We ran rVV10 on I on the Te site (I$_{Te}$) (site 1 of 3) in monoclinic ordered W$_{0.5}$Mo$_{0.5}$S$_{0.5}$Te$_{1.5}$ in Cm, no. 8 (on 1 of 12 sublattice sites) (remark: doubtful: it relaxed to a cell whose proportions differ from the given one's by over 8%) and found that its total magnetization of the cell is 0.556 μB and its highest spin magnetic moment among all atomic sites is 0.205 μB.

We ran DFT (PBEsol) on F on the S site (F$_{S}$) (next to 3 Cr) in monoclinic SrCuCrS$_3$ in P2$_1$/m, no. 11 (16.7% F doping) and found that its total magnetization of the cell is 6.999 μB and its highest spin magnetic moment among all atomic sites is 3.071 μB.

When Pt on the Ga site (Pt$_{Ga}$) in tetragonal Ga$_2$Se$_2$Te in I4$_1$md, no. 109 (on 1 of 16 sublattice sites) is calculated with DFT (PBEsol), the total magnetization of the cell is 1 μB and the highest spin magnetic moment among all atomic sites is 0.282 μB.

We ran rVV10 on As on the S site (As$_{S}$) (site 1 of 2) in triclinic GaSH in P1, no. 1 (on 1 of 8 sublattice sites) (remark: doubtful: the moment doesn't fit the electron count, so bands are partly filled on this k-mesh) and found that its total magnetization of the cell is 0.889 μB and its highest spin magnetic moment among all atomic sites is 0.164 μB.